First-principles data

According to optB86b-vdW, h-TiAl2 ((100) biaxial strain, ε_∥ = +2.25%, ε_⊥ = 0) has a density of states within about 0.2 eV of the Fermi level of 0.452 states/eV per atom.